DFT results

crystal & system & theory & remark & energy relative to the polar o-phase (Pca2_1) film [meV per formula unit] \\
\hline
ZrO$_{2}$, o-phase, Pbca, antipolar & pinned to the (111) surface mesh of the polar phase at -2% biaxial strain, own lowest-energy film orientation & r2SCAN+rVV10 & not checked against measurements & -20.6 \\
polar Pca2₁ phase of HfO$_{2}$ with 3.12 cat.% Ba and compensating vacancies on 1.56% of O sites & +2% biaxial strain relative to the polar phase's (111) plane, lowest-energy orientation for this phase, one Hf$_{31}$BaO$_{63}$ SQS cell & r2SCAN+rVV10 & not checked against measurements & 0.0 \\
polar orthorhombic (Pca21) Hf0.5Zr0.5O2 with Mg on 3.12% of the cation sites and compensating vacancies on 1.56% of the O sites & clamped to the polar phase's (111) plane at +2% biaxial strain, in its own lowest orientation, one quasi-random Zr16Hf15MgO63 cell & GGA-PBEsol & not checked against measurements & 0.0 \\
HfO$_{2}$ (Pca2₁) & pinned to the (011) surface mesh of the polar phase at -3% biaxial strain, own lowest-energy film orientation & HSE06 on r2SCAN+rVV10 geometries & not checked against measurements & 0.0 \\
Ce-substituted Pbca ZrO$_{2}$ (antipolar orthorhombic), Ce/(all cations) = 6.25% & -3% biaxial strain relative to the polar phase's (001) plane, lowest-energy orientation for this phase, one Zr$_{30}$Ce$_{2}$O$_{64}$ SQS cell & r²SCAN & not checked against measurements & -76.0 \\
antipolar orthorhombic (Pbca) ZrO2 with Ge on 6.25% of the cation sites & clamped to the polar phase's (001) plane at 0% biaxial strain, in its own lowest orientation, one quasi-random Zr30Ge2O64 cell & GGA-PBEsol & not checked against measurements & 18.7 \\
antipolar orthorhombic (Pbca) Hf0.5Zr0.5O2 with Ga on 6.25% of the cation sites and compensating vacancies on 1.56% of the O sites & clamped to the polar phase's (001) plane at -1% biaxial strain, in its own lowest orientation, one quasi-random Hf15Zr15Ga2O63 cell & LDA & not checked against measurements & -9.0 \\
polar Pca2₁ phase of Hf$_{0.5}$Zr$_{0.5}$O$_{2}$ with 3.12 cat.% Ca and compensating vacancies on 1.56% of O sites & +2% biaxial strain relative to the polar phase's (111) plane, lowest-energy orientation for this phase, one Zr$_{16}$Hf$_{15}$CaO$_{63}$ SQS cell & r²SCAN & not checked against measurements & 0.0 \\
polar orthorhombic (Pca21) HfO2 with Ce on 6.25% of the cation sites & clamped to the polar phase's (111) plane at +2% biaxial strain, in its own lowest orientation, one quasi-random Hf30Ce2O64 cell & GGA-PBEsol & not checked against measurements & 0.0 \\
antipolar orthorhombic (Pbca) ZrO2 with Ba on 3.12% of the cation sites and compensating vacancies on 1.56% of the O sites & clamped to the polar phase's (001) plane at +3% biaxial strain, in its own lowest orientation, one quasi-random Zr31BaO63 cell & r2SCAN+rVV10 & not checked against measurements & -33.4 \\
polar orthorhombic (Pca21) ZrO2 with Si on 6.25% of the cation sites & clamped to the polar phase's (001) plane at -3% biaxial strain, in its own lowest orientation, one quasi-random Zr30Si2O64 cell & GGA-PBEsol & not checked against measurements & -31.5 \\
antipolar orthorhombic Pbca ZrO$_{2}$ with an aluminum cation fraction of 6.25% and a compensating oxygen-vacancy concentration of 1.56% of O sites & +1% biaxial strain relative to the polar phase's (111) plane, lowest-energy orientation for this phase, one Zr$_{30}$Al$_{2}$O$_{63}$ SQS cell & r²SCAN & not checked against measurements & 26.7 \\
polar Pca2₁ phase of Hf$_{0.5}$Zr$_{0.5}$O$_{2}$ with 6.25 cat.% Y and compensating vacancies on 1.56% of O sites & +2% biaxial strain relative to the polar phase's (001) plane, lowest-energy orientation for this phase, one Hf$_{15}$Zr$_{15}$Y$_{2}$O$_{63}$ SQS cell & HSE06 on r2SCAN+rVV10 geometries & not checked against measurements & -13.5 \\
Y/Nb-codoped ZrO$_{2}$ in the antipolar Pbca phase, 6.25 cation% Y and 6.25 cation% Nb & -2% biaxial strain relative to the polar phase's (001) plane, lowest-energy orientation for this phase, one Zr$_{28}$Y$_{2}$Nb$_{2}$O$_{64}$ SQS cell & LDA & not checked against measurements & -42.0 \\
ZrO$_{2}$:Y (6.25 cat%) in the monoclinic P21/c phase with compensating V_O on 1.56% of sites & +1% biaxial strain relative to the polar phase's (111) plane, lowest-energy orientation for this phase, one Zr$_{30}$Y$_{2}$O$_{63}$ SQS cell & HSE06 on r2SCAN+rVV10 geometries & not checked against measurements & 34.2 \\
antipolar orthorhombic Pbca Hf$_{0.5}$Zr$_{0.5}$O$_{2}$ with a scandium cation fraction of 6.25% and a compensating oxygen-vacancy concentration of 1.56% of O sites & -1% biaxial strain relative to the polar phase's (111) plane, lowest-energy orientation for this phase, one Hf$_{15}$Zr$_{15}$Sc$_{2}$O$_{63}$ SQS cell & HSE06 on r2SCAN+rVV10 geometries & not checked against measurements & -10.6 \\
antipolar orthorhombic Pbca HfO$_{2}$ with a magnesium cation fraction of 3.12% and a compensating oxygen-vacancy concentration of 1.56% of O sites & +1% biaxial strain relative to the polar phase's (001) plane, lowest-energy orientation for this phase, one Hf$_{31}$MgO$_{63}$ SQS cell & r²SCAN & not checked against measurements & -15.8 \\
HfO$_{2}$ in the tetragonal P42/nmc structure with Sr replacing 3.12% of the cations, charge-balanced by vacancies on 1.56% of the O sites & -2% biaxial strain relative to the polar phase's (001) plane, lowest-energy orientation for this phase, one Hf$_{31}$SrO$_{63}$ SQS cell & r2SCAN+rVV10 & this method missed its lab check; the tetragonal cell is distorted, and is tetragonal only on average & 49.1 \\
monoclinic (P21/c) Hf0.5Zr0.5O2 with Si on 6.25% of the cation sites & clamped to the polar phase's (001) plane at -3% biaxial strain, in its own lowest orientation, one quasi-random Hf15Zr15Si2O64 cell & r2SCAN+rVV10 & not checked against measurements; the monoclinic phase is strongly distorted & -29.0 \\
Hf$_{0.5}$Zr$_{0.5}$O$_{2}$ (Pca2₁) & +1% biaxial strain relative to the polar phase's (001) plane, lowest-energy orientation for this phase, one Hf$_{16}$Zr$_{16}$O$_{64}$ SQS cell & LDA & not checked against measurements & -3.8 \\
polar Pca2₁ phase of HfO$_{2}$ with 6.25 cat.% Al and compensating vacancies on 1.56% of O sites & +1% biaxial strain relative to the polar phase's (001) plane, lowest-energy orientation for this phase, one Hf$_{30}$Al$_{2}$O$_{63}$ SQS cell & HSE06 on r2SCAN+rVV10 geometries & not checked against measurements & -2.5 \\
polar orthorhombic ZrO$_{2}$ with Ti substituting for 6.25% of the cations & -1% biaxial strain relative to the polar phase's (111) plane, lowest-energy orientation for this phase, one Zr$_{30}$Ti$_{2}$O$_{64}$ SQS cell & GGA-PBEsol & not checked against measurements & 0.0 \\
polar Pca2₁ phase of Hf$_{0.5}$Zr$_{0.5}$O$_{2}$ with 6.25 cat.% La and compensating vacancies on 1.56% of O sites & -3% biaxial strain relative to the polar phase's (001) plane, lowest-energy orientation for this phase, one Hf$_{15}$Zr$_{15}$La$_{2}$O$_{63}$ SQS cell & GGA-PBEsol & not checked against measurements & -54.1 \\
antipolar orthorhombic (Pbca) HfO2 with Ca on 3.12% of the cation sites and compensating vacancies on 1.56% of the O sites & clamped to the polar phase's (001) plane at -2% biaxial strain, in its own lowest orientation, one quasi-random Hf31CaO63 cell & HSE06 on r2SCAN+rVV10 geometries & not checked against measurements & -54.4 \\
monoclinic (P21/c) HfO2 with Ti on 6.25% of the cation sites & clamped to the polar phase's (111) plane at +3% biaxial strain, in its own lowest orientation, one quasi-random Hf30Ti2O64 cell & LDA & not checked against measurements & -54.0 \\
monoclinic (P21/c) ZrO2 with Ca on 3.12% of the cation sites and compensating vacancies on 1.56% of the O sites & clamped to the polar phase's (001) plane at -2% biaxial strain, in its own lowest orientation, one quasi-random Zr31CaO63 cell & r²SCAN & not checked against measurements & -32.6 \\
Hf$_{0.5}$Zr$_{0.5}$O$_{2}$ in the tetragonal P42/nmc phase with 6.25% titanium substitution on the cation sublattice & -1% biaxial strain relative to the polar phase's (111) plane, lowest-energy orientation for this phase, one Hf$_{15}$Zr$_{15}$Ti$_{2}$O$_{64}$ SQS cell & r²SCAN & the same calculation in r2SCAN+rVV10 missed its lab check; the tetragonal cell is distorted, and is tetragonal only on average & 26.2 \\
Ge-substituted Pbca Hf$_{0.5}$Zr$_{0.5}$O$_{2}$ (antipolar orthorhombic), Ge/(all cations) = 6.25% & -3% biaxial strain relative to the polar phase's (001) plane, lowest-energy orientation for this phase, one Hf$_{15}$Zr$_{15}$Ge$_{2}$O$_{64}$ SQS cell & HSE06 on r2SCAN+rVV10 geometries & not checked against measurements & -44.0 \\
antipolar orthorhombic (Pbca) ZrO2 with Gd on 6.25% of the cation sites and compensating vacancies on 1.56% of the O sites & clamped to the polar phase's (001) plane at -3% biaxial strain, in its own lowest orientation, one quasi-random Zr30Gd2O63 cell & GGA-PBEsol & not checked against measurements & -73.9 \\
HfO$_{2}$ in the tetragonal P42/nmc phase with 6.25% silicon substitution on the cation sublattice & -1% biaxial strain relative to the polar phase's (001) plane, lowest-energy orientation for this phase, one Hf$_{30}$Si$_{2}$O$_{64}$ SQS cell & r2SCAN+rVV10 & this method missed its lab check; the tetragonal cell is distorted, and is tetragonal only on average & -13.0 \\